Computed values

formula  symmetry  system  theory  remark  result
ordered Ba0.75Sr0.25Mg  P4/mmm, no. 123  -  SevenNet-l3i5 (machine-learned potential)  without LO-TO splitting  highest zone-center phonon frequency 140 cm⁻¹
Sc2In3Ga2N7  I4mm, no. 107  under an applied pressure of 4 GPa  r2SCAN meta-GGA  -  volume 11 Å³ per atom
AgPbTeF  P4/nmm, no. 129  -  DFT (PBEsol)  -  volume 22 Å³ per atom
CsRb2ReO4  I-4, no. 82  -  SevenNet-0 (machine-learned potential)  -  volume 23 Å³ per atom